## CsRbPb2Cl3IBr2 in Pmm2
rev-vdW-DF2 results
remark: doubtful: it includes the strain energy of another functional's geometry
energy relative to the composition-weighted average of Cs2Pb2Cl3IBr2 and Rb2Pb2Cl3IBr2 in their Pmm2 forms: 1.062 meV/atom